r²SCAN molecular dynamics run on initially clean TiN(100) with 16.8 O atoms added per nm², recoil ejection of O from the surface, kick along the outward normal to the O atom, which has 2 O-Ti bonds to the surface and lies 3.24 Å below the highest atom, 0.71 nm² cell at 0 K, one trajectory after a recoil of 10.56 eV finished: gain in potential energy (at 4.87 fs) = 1.36 eV, gain in potential energy (at 10.35 fs) = 3.98 eV, gain in potential energy (at 15.91 fs) = 6.02 eV, gain in potential energy (at 24.33 fs) = 7.50 eV, gain in potential energy (at 34.95 fs) = 8.27 eV, gain in potential energy (at 47.65 fs) = 8.62 eV
DLPNO-CCSD(T)/CBS//B3LYP-D4 plus ωB97M-V/SMD solvation with no outer waters and a literature proton hydration energy run on reaction [Sb(H3SiO4)(OH)2] + H2O ⇌ [Sb(H2SiO4)(OH)2(H2O)]⁻ + H⁺ in aqueous solution, ligand, in any protonation state: silicate (remark: the same calculation in ωB97M-V/SMD missed its lab check; the method's mean absolute error on like measurements is 4.4 log units) finished: pKa at 25 °C = 15.7
DFT-r2SCAN run on cubic cobalt silicide CoSi2 (space group #225), decohesion between adjacent (210) planes, fluorite-type structure, cut between atomic planes 0.59 Å apart, with Co outermost on one side and Si on the other (remark: r2SCAN probably overstates the clean faces' magnetism) finished: traction (at a rigid opening of 1.05 Å) = 23.7 GPa, traction (at a rigid opening of 1.4 Å) = 17.0 GPa, traction (at a rigid opening of 1.9 Å) = 9.41 GPa, traction (at a rigid opening of 2.6 Å) = 4.09 GPa, traction (at a rigid opening of 3.6 Å) = 1.21 GPa
DFT-r2SCAN run on H-decorated O vacancy near the interface of amorphous ZrO2 on amorphous Al2O3, 5.2 Å into the amorphous Al2O3 from interface 1 (remark: one site in one model; includes a wider rearrangement of the stack; its depth differs with its charge; not checked against measurements) finished: binding energy (positive if bound) relative to a free H atom (Fermi level at the CBM of amorphous ZrO2) = 2.76 eV
DFT-r2SCAN run on V_Si near the HfSiO4/Si(001) interface, 0.4 Å into the Si from interface 1, the upper (001) face of Si against HfSiO4, at a site bonded to 2 O + 2 Si, Fermi level at the VBM of Si, against Si (remark: one site in one model; includes a wider rearrangement of the stack; not converged with the cell's size; not checked against measurements) finished: formation energy (charge 0) = 2.30 eV, formation energy (charge -1) = 3.45 eV, formation energy (charge -2) = 4.08 eV
DFT (LDA) run on Ca+Nb co-substituted ZrO2 with the tetragonal P42/nmc structure (cation-site fractions: 6.25% Ca, 12.5% Nb), stress-free, one quasi-random Zr26Nb4Ca2O64 cell (remark: not checked against measurements) finished: calculated band gap (counting any defect levels) = 2.88 eV
DD-r²SCAN run on rutile O2Sn, Mg dopant on a Sn site, net spin 2 μB at charge 0 and 1 μB at charge -1 (remark: the carrier changes its orbital on the way; from an extrapolated curve; such barriers missed their lab check, and real ones can be far lower) finished: classical capture barrier from the configuration-coordinate curves (electron capture at charge 0) = 0.17 eV, classical capture barrier from the configuration-coordinate curves (hole capture at charge -1) = 0.03 eV
BEEF-vdW on rev-vdW-DF2 geometries run on bare RuO2(110), ordered monolayer of the amine C12H27N (R-NH2 → RNH2*, R = dodecyl), 5.1 molecules per nm², 2 per cell (remark: not checked against measurements; r2SCAN+rVV10's magnetism here may be an artefact) finished: work function of the uncoated surface = 5.78 eV